At the r2SCAN+rVV10 and r2SCAN level, Sr5N2S2 [C2/m] shows a strongest infrared line wavenumber of 325 cm-1, an integrated IR intensity (strongest peak) of 1442 km/mol, a total infrared intensity of 5921 km/mol and a highest polar longitudinal optical phonon frequency of 430 cm-1.

According to r2SCAN+rVV10 and r2SCAN, chalcopyrite LiGaTe2 has a strongest infrared line wavenumber of 324 cm-1, an integrated IR intensity (strongest peak) of 364 km/mol, a total infrared intensity of 847 km/mol and a highest polar longitudinal optical phonon frequency of 345 cm-1.

At the r2SCAN level, Ba5Dy8Zn4O21 [I4/m] shows a strongest infrared line wavenumber of 326 cm-1, an integrated IR intensity (strongest peak) of 5946 km/mol, a total infrared intensity of 27752 km/mol and a highest polar longitudinal optical phonon frequency of 602 cm-1.

At the r2SCAN+rVV10 and r2SCAN level, BiSbS3 [Pnma] shows a strongest infrared line wavenumber of 100 cm-1, an integrated IR intensity (strongest peak) of 1497 km/mol, a total infrared intensity of 4012 km/mol and a highest polar longitudinal optical phonon frequency of 332 cm-1.

According to r2SCAN and PBEsol+U, CrN [P63/mmc] has a strongest infrared line wavenumber of 376 cm-1, an integrated IR intensity (strongest peak) of 1663 km/mol, a total infrared intensity of 2669 km/mol and a highest polar longitudinal optical phonon frequency of 653 cm-1.

At the r2SCAN level, SrVF7 [P2_1/m] shows a strongest infrared line wavenumber of 511 cm-1, an integrated IR intensity (strongest peak) of 687 km/mol, a total infrared intensity of 3025 km/mol and a highest polar longitudinal optical phonon frequency of 731 cm-1.

At the r2SCAN+U and HSE06 level, Rb3VF6 [C2/m] shows a strongest infrared line wavenumber of 477 cm-1, an integrated IR intensity (strongest peak) of 540 km/mol, a total infrared intensity of 2109 km/mol and a highest polar longitudinal optical phonon frequency of 562 cm-1.

At the r2SCAN+rVV10 and HSE06 level, RbGdS2 [R-3m] shows a strongest infrared line wavenumber of 175 cm-1, an integrated IR intensity (strongest peak) of 1124 km/mol, a total infrared intensity of 1394 km/mol and a highest polar longitudinal optical phonon frequency of 293 cm-1.

At the r2SCAN and HSE06 level, Li6Zr6HCl18 [P1] shows a strongest infrared line wavenumber of 204 cm-1, an integrated IR intensity (strongest peak) of 692 km/mol, a total infrared intensity of 8045 km/mol and a highest polar longitudinal optical phonon frequency of 814 cm-1.

At the r2SCAN+rVV10 and r2SCAN level, BaSm2Se4 [Pnma] shows a strongest infrared line wavenumber of 131 cm-1, an integrated IR intensity (strongest peak) of 483 km/mol, a total infrared intensity of 1892 km/mol and a highest polar longitudinal optical phonon frequency of 219 cm-1.

According to r2SCAN+rVV10 and HSE06, RbCeSe2 [R-3m] has a strongest infrared line wavenumber of 128 cm-1, an integrated IR intensity (strongest peak) of 629 km/mol, a total infrared intensity of 765 km/mol and a highest polar longitudinal optical phonon frequency of 200 cm-1.

At the r2SCAN level, Sc2SiO5 [I4_1/amd] shows a strongest infrared line wavenumber of 877 cm-1, an integrated IR intensity (strongest peak) of 2675 km/mol, a total infrared intensity of 8949 km/mol and a highest polar longitudinal optical phonon frequency of 1016 cm-1.

At the r2SCAN+rVV10 and r2SCAN level, CsTmS2 [P6_3/mmc] shows a strongest infrared line wavenumber of 179 cm-1, an integrated IR intensity (strongest peak) of 1048 km/mol, a total infrared intensity of 1377 km/mol and a highest polar longitudinal optical phonon frequency of 298 cm-1.

According to r2SCAN, ScMo2O7F [P2/c] has a strongest infrared line wavenumber of 550 cm-1, an integrated IR intensity (strongest peak) of 3140 km/mol, a total infrared intensity of 13400 km/mol and a highest polar longitudinal optical phonon frequency of 999 cm-1.

According to r2SCAN+rVV10 and r2SCAN, SnS2 [R-3m] has a strongest infrared line wavenumber of 209 cm-1, an integrated IR intensity (strongest peak) of 1105 km/mol, a total infrared intensity of 1171 km/mol and a highest polar longitudinal optical phonon frequency of 360 cm-1.

At the r2SCAN+rVV10 and HSE06 level, C14H24FeKN8 [I4/m] shows a strongest infrared line wavenumber of 2140 cm-1, an integrated IR intensity (strongest peak) of 516 km/mol, a total infrared intensity of 2549 km/mol and a highest polar longitudinal optical phonon frequency of 3196 cm-1.

According to r2SCAN+U and PBEsol+U, Rb2Pd3US6 [Fmmm] has a strongest infrared line wavenumber of 249 cm-1, an integrated IR intensity (strongest peak) of 469 km/mol, a total infrared intensity of 1764 km/mol and a highest polar longitudinal optical phonon frequency of 348 cm-1.

At the r2SCAN level, Ba3(CO3)Cl4 [Pnma] shows a strongest infrared line wavenumber of 1443 cm-1, an integrated IR intensity (strongest peak) of 1337 km/mol, a total infrared intensity of 4299 km/mol and a highest polar longitudinal optical phonon frequency of 1485 cm-1.

At the r2SCAN+U and HSE06 level, TlFe3(SO4)2(OH)6 [R-3m] shows a strongest infrared line wavenumber of 988 cm-1, an integrated IR intensity (strongest peak) of 3890 km/mol, a total infrared intensity of 21479 km/mol and a highest polar longitudinal optical phonon frequency of 3635 cm-1.

At the r2SCAN+U and HSE06 level, MnIn2TeO8 [Cmmm] shows a strongest infrared line wavenumber of 541 cm-1, an integrated IR intensity (strongest peak) of 2302 km/mol, a total infrared intensity of 11202 km/mol and a highest polar longitudinal optical phonon frequency of 839 cm-1.

According to r2SCAN, Li2PtF6 [P4_2/mnm] has a strongest infrared line wavenumber of 547 cm-1, an integrated IR intensity (strongest peak) of 561 km/mol, a total infrared intensity of 2455 km/mol and a highest polar longitudinal optical phonon frequency of 641 cm-1.

At the r2SCAN+rVV10 and r2SCAN level, C8H6CdClN3O3S [P2_1] shows a strongest infrared line wavenumber of 1174 cm-1, an integrated IR intensity (strongest peak) of 729 km/mol, a total infrared intensity of 4557 km/mol and a highest polar longitudinal optical phonon frequency of 3219 cm-1.

According to r2SCAN, Ba3Ir(CN)3 [P6_3/m] has a strongest infrared line wavenumber of 1717 cm-1, an integrated IR intensity (strongest peak) of 7929 km/mol, a total infrared intensity of 10838 km/mol and a highest polar longitudinal optical phonon frequency of 1763 cm-1.

At the r2SCAN+rVV10 and r2SCAN level, AgP15 [P-1] shows a strongest infrared line wavenumber of 264 cm-1, an integrated IR intensity (strongest peak) of 45.9 km/mol, a total infrared intensity of 321 km/mol and a highest polar longitudinal optical phonon frequency of 474 cm-1.